{"compound": "film of Ti2AlC(0001) on TaB(010)", "method": "r²SCAN+rVV10", "work of separation per unit area [J/m²]": 4.79, "minimum interfacial distance [Å]": 2.20, "CPD [eV]": -0.23}
{"compound": "VSi2 in contact with 4H-SiC(0001)", "method": "r2SCAN meta-GGA", "interfacial energy [J/m²]": 2.49}
{"compound": "Pnma YF3(101) on P63/mmc InSe(0001)", "method": "r²SCAN+rVV10", "work of separation per unit area [J/m²]": 0.31, "minimum interfacial distance [Å]": 2.86, "interface dipole [eV]": 0.31}
{"compound": "film of CaF2(111) on WN(0001)", "method": "r²SCAN+rVV10", "remark": "this method missed its lab check", "out-of-plane high-frequency dielectric constant of the film": 2.21}